Simulation summary

MnAu4Bi [P4/mmm]
functional: r2SCAN
manganese site moment: 4.27 Bohr magnetons

Rb2SnTeSe2 [P-1]
functional: r2SCAN+rVV10
Te 5s-band center vs. VBM (occupied states): -9.70 eV
Te 5p PDOS per atom integrated over occupied states: 4.8
Te 5p-band center vs. VBM (occupied states): -0.89 eV
Se 4p PDOS per atom integrated over occupied states: 4.8
Se 4p-band center vs. VBM (occupied states): -1.64 eV

K2Cu2VTe4 [C222]
functional: HSE06
computed bandgap energy: 0.00 eV

Mn3(PO4)2 [P-1]
functional: HSE06
computed smallest direct gap: 4.69 eV

urusovite (CuAlO(AsO4))
functional: r2SCAN
slope of Eg versus pressure: -5.0 meV/GPa
computed volume deformation potential of the band gap aV: 0.36 eV
computed aV (lowest direct gap): 0.25 eV
logarithmic volume derivative of the magnetic moment: -0.04
inverse volume compressibility: 72.2 GPa

C20H16Cl6N4O4 [P-1]
functional: r2SCAN+rVV10
nearest-neighbour bond length d(H–N): 1.07 Å
nearest-neighbour bond length d(C–H): 1.08 Å
nearest-neighbour bond length d(C–O): 1.24 Å
nearest-neighbour bond length d(C–N): 1.29 Å
NN C–C separation: 1.37 Å
nearest-neighbour bond length d(C–Cl): 1.73 Å

AgPdAuF6 [P4_2nm]
functional: r2SCAN
density of states effective mass for electrons: 2.0 m₀
300 K effective density of conduction-band states NC: 6.9e+19 cm^-3
energy offset of the second conduction band from the first: 0.00 eV
effective mass of holes: 7.5 m₀
hole DOS mass mdh: 16 m₀
effective density of states at the valence band edge at 300 K: 1.6e+21 cm^-3

C22H22O4 [P-1]
functional: r2SCAN+rVV10
modulus of rigidity (G): 5.4 GPa
tensile modulus: 14.3 GPa
Poisson's ratio (μ): 0.33
density: 1.39 g/cc
inverse volume compressibility: 12.4 GPa
universal anisotropic index: 8.9